We ran optB88-vdW//rev-vdW-DF2 on CH3O/Ru(10-11) (remark: the same calculation in rev-vdW-DF2 missed its lab check) and found that its ΔE_f (vs. CH4(g), H2O(g), H2(g)) is 0.01 eV.